First-principles data

formula, system, functional, remark, result
amorphous-phase InGaZnO₄, "O atom (bonded to 2 In, 1 Ga and 1 Zn; 3.35 Å from the defect) at an O vacancy (charge 0; the missing O was bonded to 3 In and 1 Ga; nearest metals In at 1.5 Å, In at 2.1 Å, Ga at 2.5 Å, In at 2.8 Å and Ga at 3.5 Å)", LAK on r²SCAN geometries, such values missed their lab check; a learned potential made the glass, quadrupole coupling C_Q of ¹⁷O -2.03 MHz
amorphous InGaZnO_x (In/Ga/Zn molar ratio 10/1/1), "O atom (bonded to 3 In; 3.26 Å from the defect) at interstitial H (charge -1; as a hydroxyl; nearest metals In at 2.6 Å, In at 2.6 Å, In at 2.8 Å, In at 2.9 Å and In at 3.0 Å)", DFT (r2SCAN), "such values missed their lab check; a learned potential made the glass; it may ionize in a larger cell; metals trap two of the electrons, and in HSE06 such forms are almost never as stable as charge +1; includes a lasting rearrangement of the glass", quadrupole coupling C_Q of ¹⁷O 5.62 MHz; field-gradient asymmetry η 0.88
amorphous In-Ga-Zn oxide (In:Ga:Zn = 2:2:1), "O atom (bonded to 2 In, 1 Ga and 1 Zn at 1.97 to 2.21 Å), defect-free, quenched sample 2", DFT (r2SCAN), such values missed their lab check; a learned potential made the glass, quadrupole coupling C_Q of ¹⁷O 1.82 MHz; field-gradient asymmetry η 0.08
amorphous InGaZnO_x (In/Ga/Zn molar ratio 3/1/1), "O atom (bonded to 3 In and 1 Zn; 2.85 Å from the defect) at an O vacancy (charge 0; the missing O was bonded to 3 In and 1 Ga; nearest metals Ga at 1.6 Å, In at 1.8 Å, In at 2.4 Å, In at 2.7 Å and In at 3.4 Å)", LAK on r²SCAN geometries, such values missed their lab check; a learned potential made the glass, quadrupole coupling C_Q of ¹⁷O 1.99 MHz
amorphous In-Zn-O with In:Zn = 1:3, "O atom (bonded to 2 In and 2 Zn at 1.97 to 2.21 Å), defect-free, quenched sample 2", r²SCAN with semicore states, "such values missed their lab check; a learned potential made the glass; the sign means little, as η is near 1", quadrupole coupling C_Q of ¹⁷O 2.53 MHz
amorphous InGaZnO_x (In/Ga/Zn molar ratio 1/2/1), "O atom (bonded to 1 In, 1 Ga and 1 Zn at 1.92 to 2.16 Å), defect-free, quenched sample 1", r²SCAN with semicore states, such values missed their lab check; a learned potential made the glass, quadrupole coupling C_Q of ¹⁷O 5.26 MHz
amorphous InGaZnO_x (In/Ga/Zn molar ratio 3/1/2), "O atom (bonded to 2 Ga and 2 Zn; 3.58 Å from the defect) at interstitial H (charge +1; as a hydroxyl; nearest metals Zn at 2.5 Å, In at 2.7 Å, Ga at 2.8 Å, Ga at 3.0 Å and In at 3.1 Å)", DFT (r2SCAN), such values missed their lab check; a learned potential made the glass; the structure isn't a minimum in HSE06, quadrupole coupling C_Q of ¹⁷O 3.09 MHz; field-gradient asymmetry η 0.86
amorphous InGaZnO_x (In/Ga/Zn molar ratio 5/1/3), "O atom (bonded to 2 In and 2 Zn at 1.95 to 2.19 Å) (the lower in coupling of 2 such), defect-free, quenched sample 2", HSE06 on r²SCAN geometries, such values missed their lab check; a learned potential made the glass, quadrupole coupling C_Q of ¹⁷O -1.76 MHz
amorphous Ga-Zn-O with Ga:Zn = 5:1, "O atom (bonded to 2 Ga and 1 Zn; 3.67 Å from the defect) at an O vacancy holding one H (charge -1; as H on metal; the missing O was bonded to 3 Ga; nearest metals Ga at 1.3 Å, Ga at 2.0 Å, Ga at 2.4 Å, Ga at 3.0 Å and Ga at 3.5 Å)", DFT (r2SCAN), "such values missed their lab check; a learned potential made the glass; metals trap two of the electrons, and in HSE06 such forms are almost never as stable as charge +1", quadrupole coupling C_Q of ¹⁷O 5.00 MHz; field-gradient asymmetry η 0.14
amorphous In-Ga-Zn oxide (In:Ga:Zn = 2:1:2), "O atom (bonded to 2 In and 1 Ga; 3.44 Å from the defect) at an O vacancy holding one H (charge -1; as H on metal; the missing O was bonded to 3 In; nearest metals In at 2.1 Å, In at 2.1 Å, In at 2.2 Å, Ga at 3.3 Å and In at 3.3 Å)", LAK on r²SCAN geometries, "such values missed their lab check; a learned potential made the glass; metals trap two of the electrons, and in HSE06 such forms are almost never as stable as charge +1", quadrupole coupling C_Q of ¹⁷O 4.04 MHz
amorphous In-Ga-Zn oxide (In:Ga:Zn = 2:1:1), "O atom (bonded to 1 In, 1 Ga and 1 Zn; 2.76 Å from the defect) at an O vacancy (charge 0; the missing O was bonded to 2 In, 1 Ga and 1 Zn; nearest metals Ga at 1.7 Å, In at 2.0 Å, In at 2.2 Å, Zn at 2.2 Å and Zn at 3.1 Å)", DFT (r2SCAN), such values missed their lab check; a learned potential made the glass; it may ionize in a larger cell, quadrupole coupling C_Q of ¹⁷O 5.13 MHz; field-gradient asymmetry η 0.71
amorphous InGaZnO_x (In/Ga/Zn molar ratio 4/2/3), "O atom (neighbours Ga at 1.89 Å (which has 5 O), In at 2.08 Å (6 O), In at 2.12 Å (6 O); 2.73 Å from the defect) at interstitial H (charge -1; as H on metal; nearest metals In at 1.7 Å, In at 2.4 Å, In at 3.1 Å, Zn at 3.3 Å and Zn at 3.6 Å)", LAK on r²SCAN geometries, such values missed their lab check; a learned potential made the glass; usually not the lowest form at this charge, quadrupole coupling C_Q of ¹⁷O 3.14 MHz; field-gradient asymmetry η 0.74
amorphous InGaZnO_x (In/Ga/Zn molar ratio 1/1/2), "O atom (bonded to 2 In and 2 Zn; 3.97 Å from the defect) at interstitial H (charge +1; as a hydroxyl; nearest metals Zn at 2.2 Å, Zn at 2.5 Å, In at 2.6 Å, In at 2.8 Å and In at 2.8 Å)", HSE06 on r²SCAN geometries, "such values missed their lab check; a learned potential made the glass; the sign means little, as η is near 1", quadrupole coupling C_Q of ¹⁷O 1.46 MHz
amorphous InGaZnO_x (In/Ga/Zn molar ratio 3/2/1), "O atom (bonded to 2 In, 1 Ga and 1 Zn; 2.43 Å from the defect) at an O vacancy (charge +2; the missing O was bonded to 3 In and 1 Ga; nearest metals Ga at 2.1 Å, In at 2.3 Å, In at 2.4 Å, In at 2.8 Å and Zn at 2.9 Å)", LAK on r²SCAN geometries, "such values missed their lab check; a learned potential made the glass; includes a lasting rearrangement of the glass; the sign means little, as η is near 1", quadrupole coupling C_Q of ¹⁷O -2.85 MHz
amorphous InGaZnO_x (In/Ga/Zn molar ratio 1/3/6), "O atom (of a hydroxyl; neighbours Zn at 1.94 Å (which has 3 O), Zn at 2.01 Å (4 O), Zn at 2.15 Å (4 O); H at 0.994 Å; 0.99 Å from the defect) at interstitial H (charge +1; as a hydroxyl; nearest metals Zn at 2.4 Å, Zn at 2.5 Å, Zn at 2.5 Å, Zn at 2.6 Å and Ga at 2.8 Å)", LAK on r²SCAN geometries, such values missed their lab check; a learned potential made the glass, quadrupole coupling C_Q of ¹⁷O -4.71 MHz; field-gradient asymmetry η 0.72
amorphous In-Ga oxide (In:Ga = 1:5), "O atom (neighbours Ga at 1.86 Å (which has 4 O), Ga at 1.87 Å (5 O), Ga at 1.90 Å (4 O); 2.49 Å from the defect) at an O vacancy holding one H (charge +1; as H on metal; the missing O was bonded to 3 Ga; nearest metals Ga at 1.8 Å, Ga at 2.2 Å, Ga at 2.3 Å, Ga at 2.8 Å and Ga at 3.4 Å)", LAK on r²SCAN geometries, such values missed their lab check; a learned potential made the glass, quadrupole coupling C_Q of ¹⁷O 5.00 MHz; field-gradient asymmetry η 0.51
amorphous InGaZnO_x (In/Ga/Zn molar ratio 2/3/1), "O atom (bonded to 2 In and 1 Ga; 3.29 Å from the defect) at interstitial H (charge -1; as H on metal; nearest metals In at 1.8 Å, In at 2.1 Å, Ga at 2.9 Å, In at 3.0 Å and Ga at 3.4 Å)", LAK on r²SCAN geometries, such values missed their lab check; a learned potential made the glass; usually not the lowest form at this charge, quadrupole coupling C_Q of ¹⁷O 4.11 MHz
amorphous InGaZnO_x (In/Ga/Zn molar ratio 2/1/3), "O atom (bonded to 1 Ga and 3 Zn; to 2 Ga and 2 Zn without the defect; 1.98 Å from the defect) at interstitial H (charge +1; as a hydroxyl; nearest metals Zn at 2.3 Å, Zn at 2.4 Å, Ga at 2.5 Å, In at 2.9 Å and In at 2.9 Å)", DFT (r2SCAN), such values missed their lab check; a learned potential made the glass, quadrupole coupling C_Q of ¹⁷O -4.36 MHz; field-gradient asymmetry η 0.50
amorphous InGaZnO_x (In/Ga/Zn molar ratio 1/1/4), "O atom (bonded to 1 Ga and 2 Zn at 1.79 to 1.96 Å), defect-free, quenched sample 4", DFT (r2SCAN), such values missed their lab check; a learned potential made the glass, quadrupole coupling C_Q of ¹⁷O 4.33 MHz; field-gradient asymmetry η 0.30
amorphous In-Zn-O with In:Zn = 2:1, "O atom (bonded to 3 In and 1 Zn; 1.97 Å from the defect) at an O vacancy (charge +2; the missing O was bonded to 3 In and 1 Zn; nearest metals Zn at 1.9 Å, In at 2.1 Å, In at 2.4 Å, In at 2.9 Å and In at 3.3 Å)", LAK on r²SCAN geometries, such values missed their lab check; a learned potential made the glass; includes a lasting rearrangement of the glass, quadrupole coupling C_Q of ¹⁷O -2.85 MHz
amorphous In-Zn-O with In:Zn = 1:1, "O atom (bonded to 3 In and 1 Zn; 3.67 Å from the defect) at an O vacancy holding one H (charge -1; as H on metal; the missing O was bonded to 1 In and 3 Zn; nearest metals Zn at 1.8 Å, Zn at 2.1 Å, In at 2.2 Å, Zn at 2.4 Å and Zn at 3.3 Å)", HSE06 on r²SCAN geometries, "such values missed their lab check; a learned potential made the glass; it may ionize in a larger cell; metals trap two of the electrons, and in HSE06 such forms are almost never as stable as charge +1", quadrupole coupling C_Q of ¹⁷O 2.90 MHz
amorphous InGaZnO_x (In/Ga/Zn molar ratio 1/3/2), "O atom (bonded to 1 Ga and 3 Zn; 3.01 Å from the defect) at an O vacancy holding one H (charge -1; as H on metal; the missing O was bonded to 1 In, 1 Ga and 1 Zn; nearest metals Zn at 1.5 Å, Ga at 1.6 Å, In at 2.4 Å, Ga at 3.1 Å and Zn at 3.3 Å)", HSE06 on r²SCAN geometries, "such values missed their lab check; a learned potential made the glass; the structure isn't a minimum in HSE06; metals trap two of the electrons, and in HSE06 such forms are almost never as stable as charge +1", quadrupole coupling C_Q of ¹⁷O -3.61 MHz
amorphous InGaZnO_x (In/Ga/Zn molar ratio 4/1/1), "O atom (bonded to 3 In at 2.06 to 2.13 Å), defect-free, quenched sample 1", LAK on r²SCAN geometries, such values missed their lab check; a learned potential made the glass, quadrupole coupling C_Q of ¹⁷O 3.73 MHz
amorphous Ga-Zn-O with Ga:Zn = 1:5, "O atom (bonded to 1 Ga and 2 Zn; to 1 Ga and 3 Zn without the defect; 2.64 Å from the defect) at an O vacancy (charge +2; the missing O was bonded to 1 Ga and 3 Zn; nearest metals Zn at 2.3 Å, Zn at 2.4 Å, Ga at 2.7 Å, Zn at 2.7 Å and Zn at 3.2 Å)", LAK on r²SCAN geometries, such values missed their lab check; a learned potential made the glass, quadrupole coupling C_Q of ¹⁷O 4.89 MHz